Calculations on an O vacancy with 2 N in place of 2 O beside it near the interface of orthorhombic Hf0.5Zr0.5O2(100) on amorphous Al2O3 (0.0 Å from interface 1 on the amorphous Al2O3 side) with TASK (remark: one site in one model; shallow levels aren't counted; involves a charge at which two N have bonded as N2 or its anion; the defect moves or rebonds away from this site; a nearby site is lower; a lower state of another sort isn't counted; includes a wider rearrangement of the stack; its depth differs with its charge) yield a stable charge state with the Fermi level at the VBM of orthorhombic Hf0.5Zr0.5O2 of 6 e and a most stable charge state for EF at the conduction band minimum of orthorhombic Hf0.5Zr0.5O2 of -2 e.